r2SCAN+rVV10//rev-vdW-DF2 run on the reaction Me-amd* → CH3NC(CH3)NCH2* + H* on Ru(10-11), Me-amd: N,N'-dimethylacetamidinate (remark: not checked against measurements) finished: reaction energy for separately adsorbed reactants and products = -0.37 eV
r2SCAN+rVV10//rev-vdW-DF2 run on reaction cod* + O* → cyclo[CH2CH2CHCHCH2CHCHCH]* + OH* on Cu(111), cod: 1,5-cyclooctadiene (remark: not checked against measurements) finished: reaction energy for separately adsorbed reactants and products = -0.30 eV
HSE06-D3(BJ)//r2SCAN+rVV10 run on otherwise H-covered Si(001)-2×1 with rebonded SB steps, reaction GeCl2(g) → GeCl2* (addition to dangling bonds; the Ge atom bridges the two sites) at the two atoms of the upper terrace's last dimer (bare Si and bare Si), 4.73 nm² cell (remark: not checked against measurements) finished: reaction energy from separated reactants to product = -1.95 eV
optB88-vdW//r2SCAN+rVV10 run on a-SiO2 with a surface OH coverage of 4.1 per nm², reaction [C4H12NSi]* + Mo(C6H6)2 → [C4H12NSi]Mo(C6H6)* + C6H6 at a full inhibitor layer of bis(dimethylamino)dimethylsilane (bound by SiMe2(NMe2)2 + H* → SiC4H12N* + C2H7N; 2.1 per nm²), 1.45 nm² surface unit cell (remark: not checked against measurements; a structure isn't fully relaxed; one patch of a glass that a learned potential made; the slab has a lower form) finished: overall energy change of reaction from isolated reactants to isolated products = 1.81 eV
HSE06-D3(BJ)//r2SCAN+rVV10 run on hydroxylated α-Al2O3(0001), with 15.3 bridging OH per nm², reaction O-H* + Hf(NEtMe)4 → O-Hf(NEtMe)3* + HNEtMe (first ligand exchange), 1.37 nm² cell (remark: not checked against measurements; other bonds change too) finished: reaction energy after desorption of the gaseous product, relative to the separated reactants = -2.02 eV
rev-vdW-DF2//r2SCAN+rVV10 run on Mo(110) with its terrace covered by 0.9 Cl per nm², etch step *MoOCl2 + *Cl → MoOCl3(g) (the Mo is an adatom, and takes Cl from the terrace), surface unit cell of 1.12 nm² (remark: not checked against measurements; the open-shell product is less sure) finished: reaction energy including product desorption = 5.77 eV
r2SCAN+rVV10 run on Si22C22O33H66 supercell representing low-k OSG (SiCOH) with one terminal methyl per Si, reaction Si-CH3 + H2 → Si-H + CH4 of one molecule with one Si-CH3 bond, one bond selected for low ETS, r = 1.85 Å, θ(Si–C–X) = 111°/111°/113°, nearest neighbors of attacked Si: 2 O and 2 C, of leaving C: 3 H and 1 Si (remark: this method missed its lab check on reaction energies; the glass is a bond-switching model) finished: net reaction energy (zero at infinitely separated molecule and glass, byproduct evolved as free gas, exothermic negative) = -0.01 eV
rev-vdW-DF2 run on the reaction MoO(OH)Cl2* → MoO2Cl2* + H* on Si-terminated Mo3Si(110) (remark: this method puts whole depositions too far uphill) finished: reaction energy for separately adsorbed reactants and products = 0.02 eV
HSE06-D3(BJ)//r2SCAN+rVV10 run on a-HfO2 with a surface OH coverage of 6.7 per nm², reaction O-[C4H12NSi]* + HfCp2Me2 → O-Hf(C5H5)2Me* + [C4H12NSi]Me (HfCp2Me2 = bis(cyclopentadienyl)dimethylhafnium) at a full inhibitor layer of bis(dimethylamino)dimethylsilane (bound by SiMe2(NMe2)2 + H* → SiC4H12N* + C2H7N; 1.7 per nm²), less one molecule per cell,, 1.19 nm² surface unit cell (remark: not checked against measurements; one patch of a glass that a learned potential made; other bonds change too) finished: final-state energy with products adsorbed, relative to reactants at infinite separation = -1.12 eV, overall energy change of reaction from isolated reactants to isolated products = -0.22 eV
optB88-vdW//r2SCAN+rVV10 run on a-Si3N4 with 4.3 NH2/nm² and 4.3 NH/nm², reaction N-H* + SiH3(NiPr2) → N-SiH3* + HNiPr2 (SiH3(NiPr2) = (diisopropylamino)silane), 1.16 nm² surface unit cell (remark: not checked against measurements; its edge-sharing tetrahedra may be unusually reactive; one patch of a glass that a learned potential made; the slab has a lower form) finished: final-state energy with products adsorbed, relative to reactants at infinite separation = -1.05 eV, overall energy change of reaction from isolated reactants to isolated products = -0.51 eV, desorption energy E_des of the gas-phase product = 0.54 eV
optB88-vdW//rev-vdW-DF2 run on the reaction TiI4* + AlH3* → AlH3I* + TiI3* on Al-terminated Al3Ti(110) (remark: this method puts whole depositions too far uphill) finished: reaction energy for separately adsorbed reactants and products = -0.06 eV
optB88-vdW//rev-vdW-DF2 run on reaction Pt(acac)* → Pt(CH3C(O)CHC(CH2)O)* + H* on Si-terminated PtSi(011) (axes b < a < c), acac: acetylacetonate (remark: this method puts whole depositions too far uphill) finished: reaction energy for separately adsorbed reactants and products = -0.02 eV
r2SCAN on r2SCAN+rVV10 geometries run on borophosphosilicate glass with three B and two P to 14 Si (modelled as Si28B6P4O75), reaction P=O + NH3 → P(NH2)-OH of one molecule with one P=O bond, at one 1.45 Å bond picked as typical, with the attacked P bonded to O at 1.45, O at 1.57, O at 1.57 and O at 1.60 Å, and the double bond's O to 1 P (remark: the same calculation in r2SCAN+rVV10 missed its lab check on reaction energies; the glass is a bond-switching model) finished: ΔrE relative to the infinitely separated molecule and glass, negative if exoergic = 0.92 eV
RPBE//rev-vdW-DF2 run on the reaction Mo(NH)Cl4* → MoCl4* + NH* on Mo/N-terminated β-Mo2N(001) (remark: this method puts whole depositions too far uphill) finished: reaction energy for separately adsorbed reactants and products = -0.26 eV
r2SCAN+rVV10//rev-vdW-DF2 run on W(C6H6)(a) → W(a) + C6H6(a) on the (112) face of tetragonal WSi2 terminated by Si (remark: this method puts whole depositions too far uphill) finished: reaction energy for separately adsorbed reactants and products = 1.95 eV
rev-vdW-DF2 run on *SiClF2 → *SiF2 + *Cl on NbSi2(10-12) (Si-terminated) (remark: not checked against measurements) finished: reaction energy for separately adsorbed reactants and products = -0.27 eV
rev-vdW-DF2 run on the reaction CH3CHC* → CH2CHC* + H* on Ni/Si-terminated NiSi(010) (axes b < a < c) (remark: not checked against measurements) finished: reaction energy for separately adsorbed reactants and products = -0.23 eV
RPBE//rev-vdW-DF2 run on bond-breaking step that turns adsorbed Al(CH2CHCH2)Cl into adsorbed Al(CH2CHCH2) plus chlorine adatom on Al/Ir-terminated IrAl(110) (remark: this method puts whole depositions too far uphill) finished: reaction energy for separately adsorbed reactants and products = 0.97 eV
rev-vdW-DF2 run on bond scission of adsorbed BN(CH3)2 that gives N(CH3)2* and B* on tungsten (110) (remark: not checked against measurements) finished: reaction energy for separately adsorbed reactants and products = 0.44 eV
RPBE//rev-vdW-DF2 run on bond scission of adsorbed SiCl3 that gives SiCl2* and Cl* on iridium (111) (remark: not checked against measurements) finished: reaction energy for separately adsorbed reactants and products = -0.23 eV
rev-vdW-DF2//r2SCAN+rVV10 run on clean (110) face of GaSb, reaction Mg (adatom) + Ga (top layer) → Mg (top layer) + Ga (adatom) (an adatom's exchange into the top layer), surface cell area 1.58 nm² (remark: not checked against measurements) finished: reaction energy ΔE = 0.14 eV, reaction energy to the product, at the best site found = 0.03 eV
r2SCAN+rVV10//rev-vdW-DF2 run on splitting of SiHN(CH3)2* into N(CH3)2* and SiH* on the CoSi2(111) surface with silicon as the outermost layer (remark: not checked against measurements) finished: reaction energy for separately adsorbed reactants and products = -0.26 eV
RPBE//rev-vdW-DF2 run on splitting of RhCl(CO)* into RhCl* and CO* on the (111) face of rhodium with preadsorbed nitrogen at 6.0 × 10¹⁴ cm⁻², 1.01 nm² surface supercell (remark: this method puts whole depositions too far uphill; the layer has a lower arrangement that the search missed) finished: reaction energy for separately adsorbed reactants and products = 0.13 eV
rev-vdW-DF2//r2SCAN+rVV10 run on otherwise H-covered Si(001)-2×1, reaction Br* + H* → HBr(g) (recombinative desorption) at neighbouring atoms of two dimers in one row (Ge-Br and Ge-H), 2.36 nm² cell (remark: not checked against measurements) finished: ΔE_rxn (separated products) = 2.42 eV
optB88-vdW//rev-vdW-DF2 run on the reaction Sc(C2H5)Cp2* → ScCp2* + C2H5* on Al/Sc-terminated Al3Sc(111) (remark: this method puts whole depositions too far uphill) finished: reaction energy for separately adsorbed reactants and products = -0.40 eV